Calculated properties

According to r²SCAN+rVV10, MgZrF6 (R-3) (remark: the crystal is unstable) has an energy of hydrolysis to HF of 0.52 eV per H₂O.